tungsten hemicarbide (P-31m, no. 162), palladium-for-carbon substitution, most stable of the symmetry-inequivalent sites
functional: optB86b-vdW on r2SCAN geometries
remark: not checked against measurements
solution energy of Pd relative to bulk Pd and diamond: 4.81 eV

4H-carborundum (P63mc, no. 186), magnesium-for-silicon substitution paired with a nitrogen-for-carbon substitution, 4H polytype, charge 0, spin 1/2, on the hexagonal site of C and the quasi-cubic site of Si, about C1 symmetry, nucleus: C with 3 Si at 1.85 to 1.87 Å and 1 Mg at 2.18 Å, with the most spin
functional: r2SCAN on HSE06 geometries
Voronoi spin population of the atom: 0.495 electrons

bare silicon (111) in the adatom and rest-atom (2×2) reconstruction, O atom (in CO; bonded to C) of reacted CO (inserted into a surface Si-Si bond), surface concentration Γ = 0.65 nm⁻²
functional: r2SCAN ΔSCF on r2SCAN+rVV10 geometries
remark: not checked against measurements; the real surface's full reconstruction is left out; other products may be lower
O 1s CLS in the initial-state approximation, relative to O bonded to C in isolated CO molecules: -1.85 eV

the reaction CHCCH(CH)O* → CHCHO* + CHC* on Rh(100)
functional: r2SCAN+rVV10//rev-vdW-DF2
remark: the same calculation in rev-vdW-DF2 missed its lab check
intrinsic activation energy of the surface step, from the adsorbed reactant: 0.60 eV

gold dialuminide (Fm-3m, no. 225), free-standing (111) slab, 3.12 nm thick,, 27-atomic-layer slab, Al-terminated on both sides, unrelaxed spacing of 0.87 Å to the subsurface Au layer
functional: r2SCAN
remark: not checked against measurements
E − E_bulk per atom at 0 K: 0.089 eV/atom
excess energy per unit nominal surface area at 0 K: 1.23 J/m²

an O vacancy with added N near the interface of amorphous SiO2 on amorphous InGaZnO4, 5.6 Å into the amorphous SiO2 from interface 1
functional: HISS
remark: one site in one model; the passivant doesn't stay bonded at the defect; includes a wider rearrangement of the stack; an unsure charge correction; its depth differs with its charge; the same calculation in HSE06 missed its lab check
(+5/+3) charge transition level above the VBM of amorphous InGaZnO4: 0.64 eV

gaseous TaF, name: tantalum monofluoride
functional: binary-encounter-Bethe (BEB) theory on G0W0 levels//ωB97X-D3(BJ)
remark: not checked against measurements
k_ion (Maxwellian electrons, k_BT = 2 eV): 1.3e-15 m³/s
k_ion (Maxwellian electrons, k_BT = 3 eV): 6.2e-15 m³/s
k_ion (Maxwellian electrons, k_BT = 5 eV): 2.4e-14 m³/s
k_ion (Maxwellian electrons, k_BT = 10 eV): 8.2e-14 m³/s

Ag(111) surface carrying 1.2 adsorbed bromine atoms per nm², with no termination before adsorption, 0.86 nm^2 surface supercell
functional: RPBE//r2SCAN+rVV10
remark: r2SCAN+rVV10 missed its lab check on level shifts
electronic work function: 4.59 eV
ΔΦ relative to the unmodified surface: 0.33 eV

CCHCHCC adsorbed on Si/Ti-terminated Ti5Si3(0001)
functional: optB88-vdW//rev-vdW-DF2
remark: the same calculation in rev-vdW-DF2 missed its lab check
formation energy w.r.t. CH4(g) + H2(g): 5.21 eV

a-Ga-Zn-O (cation ratio Ga:Zn = 1:2), O atom (bonded to 1 Ga and 3 Zn; 2.93 Å from the defect) at interstitial H (charge -1; as H on metal; nearest metals Ga at 1.6 Å, Ga at 2.4 Å, Zn at 3.0 Å, Zn at 3.2 Å and Zn at 3.3 Å)
functional: LAK on r2SCAN geometries
remark: such values missed their lab check; a learned potential made the glass; usually not the lowest form at this charge; includes a lasting rearrangement of the glass
electric quadrupole coupling constant C_Q of the O-17 nucleus: -1.24 MHz

carbon (Fd-3m, no. 227), silver on a lattice site, charge +1, spin 1, about C3v symmetry, nucleus: C with 4 C at 1.48 to 1.56 Å, 1.48 Å from the atom with the most spin, mean of 6 alike
functional: r2SCAN on HSE06 geometries
remark: in a test radical the isotropic part was over 25% off the all-electron value
A_iso(¹³C): -7.36 MHz
dipolar ¹³C hyperfine coupling constant T (A∥ = a_iso + 2T): 0.89 MHz

γ-InSe (R3m) doped with Si on 2% of the In sites (3.4×10²⁰ cm⁻³), layered bulk, q = 0 dopants in a periodic supercell, site adjacent to 3 Se and 1 In on the −z side of its layer, cell fixed at the host r2SCAN+rVV10 lattice, dopant site 3m, spin-orbit coupling not included
functional: LAK on r2SCAN+rVV10 geometries
remark: the same calculation in HSE06 missed its lab check; another form is close in energy, and other methods may prefer it
absorption-edge blueshift of the pristine host in the rigid-band approximation (RBA) at equivalent electron doping: 0.696 eV
rigid-band electron optical effective mass of the undoped host at equal carrier density: 0.321 m_0
unscreened plasmon energy of the undoped host at matched electron density in the rigid-band approximation (RBA): 1.21 eV

amorphous Si3N4 with 4.3 F and 4.3 NH per nm², etch step (*N)2SiF2 + Cl(g) → (*N)SiClF2 + *N• (Cl• breaking the Si-N back bond, from the Si side; once the site has reacted with 1 HF), initial bond lengths at one Si site: Si–F 1.58 and 1.58 Å, Si–N 1.73 and 1.74 Å, cell area 1.16 nm²
functional: rev-vdW-DF2//r2SCAN+rVV10
remark: not checked against measurements; its edge-sharing tetrahedra may be unusually reactive; one patch of a glass that a learned potential made; one site of one small amorphous model; the product is barely a minimum; the surface is metastable, as it has a lower form; without the halogen atom's spin-orbit coupling
reaction energy from the separated reactants to the product: -0.10 eV

titanium (P63/mmc, no. 194), Ru_i diffusion
functional: optB86b-vdW on r2SCAN geometries
remark: not checked against measurements; activation energies built on it missed their lab check
migration energy along [001]: 0.26 eV
3D migration barrier: 0.35 eV

subsurface interstitial P under the Si-terminated TaSi2(10-12) surface, 1.0 P atoms/nm², most stable site up to 2.15 Å deep
functional: rev-vdW-DF2
remark: this method missed its lab check on pure metals; a host atom moved far off its site; metastable, as a structure with a displaced host atom lies over 1 eV lower
energy of absorption per P atom from PH3 gas with release of 3/2 H2 gas (negative if exothermic): 2.47 eV
energy relative to the adsorbed state P*: 3.94 eV

a-Ga-Zn-O (cation ratio Ga:Zn = 1:5), Zn atom (with a share of the trapped electrons; neighbours O at 1.99, 1.99 and 2.00 Å; nearest metal Ga at 2.38 Å; 2.64 Å from the defect) at an O vacancy holding one H (charge -1; as H on metal; the missing O was bonded to 1 Ga and 3 Zn; nearest metals Ga at 1.7 Å, Zn at 1.8 Å, Zn at 2.3 Å, Zn at 2.6 Å and Zn at 3.1 Å)
functional: r2SCAN
remark: a learned potential made the glass; it may ionize in a larger cell; metals trap two of the electrons, and in HSE06 such forms are almost never as stable as charge +1
change in s-orbital occupation in the atomic sphere relative to the same atom in the defect-free structure: 0.06

a-In-Zn-O (cation ratio In:Zn = 5:1), In atom (bonded to 6 O; 2.70 Å from the defect) at an O vacancy (charge +2; the missing O was bonded to 3 In; nearest metals In at 2.2 Å, In at 2.4 Å, In at 2.7 Å, Zn at 2.9 Å and In at 3.4 Å)
functional: HSE06 on r2SCAN geometries
remark: such values missed their lab check, which had only other elements; a learned potential made the glass
nuclear quadrupole interaction constant C_Q(¹¹⁵In): -263 MHz

interstitial Mg in amorphous ZrB2, inserted into the largest voids, then relaxed, average over sites
functional: r2SCAN
remark: a learned potential made the glass
QTAIM charge of Mg at the saddle point of the hop with the smallest migration barrier: 1.47 e
Mg Bader volume in the transition state for the lowest-barrier migration hop: 5.9 Å³
magnetic moment of Mg at the saddle point of the jump with the lowest migration barrier: 0 μ_B
distance from Mg to its nearest atom at the easiest hop's saddle: 2.16 Å

baddeleyite-type hafnium dioxide, barium-for-hafnium substitution paired with a carbon-for-oxygen substitution, charge +1, spin 1/2, on the O site with 3 Hf at a mean 2.08 Å, about C1 symmetry, nucleus: Hf with 7 O at 2.01 to 2.25 Å, 3.15 Å from the atom with the most spin
functional: DD-PBE0 on HSE06 geometries
remark: this charge is never the stable one; the isotropic part lacks core polarization
¹⁷⁷Hf Fermi contact hyperfine interaction: 33.8 MHz
dipolar ¹⁷⁷Hf hyperfine coupling constant T (A∥ = a_iso + 2T): 2.21 MHz

Sc,W:Hf0.5Zr0.5O2, orthorhombic Pbcn, 12.5% Sc + 6.25% W on cation sites, zero stress, one Hf13Zr13Sc4W2O64 special quasirandom structure (SQS)
functional: r2SCAN+rVV10
effective coordination number of tungsten: 5.3
d_mean(W), bond length: 1.893 Å
effective coordination number of oxygen: 2.8
d_mean(O), bond length: 2.063 Å

amorphous SiO2 (4.1 F nm⁻²), etch step (*O)2SiF2 + CF3(g) → (*O)SiF2(CF3) + *O• (CF3• breaking the Si-O back bond, from the Si side; once the site has reacted with 1 HF), initial bond lengths at one Si site: Si–F 1.56 and 1.57 Å, Si–O 1.60 and 1.60 Å, cell area 1.45 nm²
functional: rev-vdW-DF2//r2SCAN+rVV10
remark: not checked against measurements; one patch of a glass that a learned potential made; one site of one small amorphous model; the surface is metastable, as it has a lower form
adsorption energy before reaction (negative if bound): -0.18 eV
reaction energy from the separated reactants to the product: 2.16 eV

Si3N4 on the polar faces of Al0.25Ga0.75N, N atom (bonded to 4 Si at 1.73 to 1.97 Å; 3.0 Å from the defect's centre; 4.1 Å into the amorphous Si3N4 from the interface at the N face (000-1) of Al0.25Ga0.75N) at interstitial H (charge -1; 5.4 Å into the amorphous Si3N4 from the interface at the N face (000-1) of Al0.25Ga0.75N) in a stack
functional: r2SCAN ΔSCF on HSE06 geometries
remark: atoms' shifts narrowly missed their lab check; one small model of the interface; includes a wider rearrangement of the stack; includes this model's interface dipole
N 1s binding energy shift referenced to the average in the interior of defect-free Al0.25Ga0.75N: 1.06 eV

amorphous InGaZnO_x (In/Ga/Zn molar ratio 3/2/1), O atom (bonded to 2 Ga and 1 Zn; 3.41 Å from the defect) at an O vacancy holding two H (charge +2; as one H on metal and a hydroxyl; the missing O was bonded to 2 In, 1 Ga and 1 Zn; nearest metals Zn at 1.8 Å, Ga at 1.9 Å, In at 2.8 Å, In at 2.8 Å and In at 3.2 Å)
functional: r2SCAN
remark: such values missed their lab check; a learned potential made the glass; the sign means little, as η is near 1
electric quadrupole coupling constant C_Q of the O-17 nucleus: 4.89 MHz
asymmetry parameter of the nuclear quadrupole interaction: 0.95

an extra Ni atom in amorphous Ga2O3, mean over cells' lowest sites
functional: r2SCAN
remark: not checked against measurements; a learned potential made the glass
transition level ε(3+/2+) measured from the VBM: 0.01 eV